DFT results

* AgBSeS in Cc: RPA@r²SCAN energy of mixing from AgBS2 and AgBSe2 in the C2/c structure 2.849 meV/atom